crystal & symmetry & theory & rigidity modulus [GPa] & Young's modulus of elasticity [GPa] \\
\hline
W$_{17}$O$_{47}$ & P2/m & r²SCAN+U+rVV10 & 87 & 224 \\